Calculated properties

thermal ALD of Rh on Rh(111) using RhH(PF3)4 and H2, doses: 10 Pa for 2 s then 100 Pa for 10 s, with 5 s purges by a mean-field microkinetic model on r2SCAN+rVV10//rev-vdW-DF2 (worse than guessing on published processes) (remark: this model missed its lab check; the slab's lower magnetic state isn't used; unlimited, CVD-like growth from an endless supply of gas, with solid Rh2P favoured) => net Rh GPC at 100 °C 4.0 atoms/nm²